{"compound": "TiGe", "space_group": "P63/mmc", "method": "PBE", "atomic volume [Å³ per atom]": 21.7}
{"compound": "BaZnNF", "space_group": "P4/nmm, No. 129", "method": "PBE", "atomic volume [Å³ per atom]": 16.5}
{"compound": "ordered Ge₀.₅Si₀.₅O₂", "space_group": "C2, No. 5", "system": "C2-ordered, unlike-pair fraction 75%", "method": "SevenNet-l3i5 (machine-learned potential)", "atomic volume [Å³ per atom]": 16.3}
{"compound": "Zn₆S₂Se₃Te", "space_group": "P3m1, No. 156", "method": "PBE", "atomic volume [Å³ per atom]": 23.6}
{"compound": "Mg5S3Se2", "space_group": "R3m", "method": "optB88-vdW", "atomic volume [Å³ per atom]": 24.8}
{"compound": "ordered AgCl₀.₅Br₀.₅", "space_group": "Imma, No. 74", "system": "(001) plane strained biaxially by +3.6%", "method": "PET-MAD-S 1.6 (machine-learned potential)", "atomic volume [Å³ per atom]": 23.3}
{"compound": "ordered Mg₀.₆₂₅Zn₀.₃₇₅O", "space_group": "R3m, No. 160", "method": "MACE-MPA-0 (machine-learned potential)", "atomic volume [Å³ per atom]": 9.9}
{"compound": "Ti₂PdZn", "space_group": "P4/mmm, No. 123", "method": "PBE", "atomic volume [Å³ per atom]": 15.8}